r2SCAN meta-GGA run on non-crystalline In-Ga oxide of metal composition In:Ga = 1:5, Ga atom (bonded to 5 O; 3.67 Å from the defect) at interstitial H (charge -1; as a hydroxyl; nearest metals Ga at 2.5 Å, Ga at 2.5 Å, Ga at 2.7 Å, Ga at 3.0 Å and Ga at 3.1 Å) (remark: not checked against measurements; a learned potential made the glass; metals trap two of the electrons, and in HSE06 such forms are almost never as stable as charge +1; includes a lasting rearrangement of the glass; without the cell's charged background, about 0.2 eV higher per unit of positive charge; with the core hole its sign may differ) finished: initial-state Ga 1s core-level shift (CLS) from the mean Ga binding energy in the defect-free film = 0.03 eV, initial-state contribution to the Ga 1s binding energy shift, referenced to the same atom with no defect present = -0.11 eV
LAK on r2SCAN geometries run on amorphous Ga-Zn oxide (Ga:Zn = 5:1), Zn atom (neighbours O at 1.91, 2.00, 2.06, 2.16 and 2.34 Å; nearest metal Ga at 2.81 Å; 6.13 Å from the defect) at an O vacancy holding one H (charge 0; as H on metal; the missing O was bonded to 3 Ga; nearest metals Ga at 1.8 Å, Ga at 1.9 Å, Ga at 2.3 Å, Ga at 2.9 Å and Ga at 3.3 Å) (remark: a learned potential made the glass; this form is never the stable one in HSE06) finished: s contribution to the local spin moment in the PAW sphere = 0.008 electrons, spin-up minus spin-down p occupancy of the atom's PAW sphere = 0.004 electrons, l = 2 spin population in the atom's PAW augmentation sphere = 0.002 electrons
r2SCAN-D4//ωB97X-D3(BJ) run on intermediate complex in the ligand exchange WO2Cl2 + AlI3 → WO2ClI + AlClI2 in the gas phase, on the singlet surface, new bonds made with the old ones still present (remark: not checked against measurements) finished: ΔH(298 K) relative to separated reactants = -37.8 kJ mol⁻¹
scalar-relativistic PBE0 run on two-atom system of uncharged Co and Tc in free space, b = 0 trajectory on the lowest electronic state found, as a function of relative translational energy (remark: not checked against measurements) finished: minimum interatomic separation R_min in a collision at 1000 eV = 0.600 angstrom, minimum interatomic separation R_min in a collision at 3000 eV = 0.4225 angstrom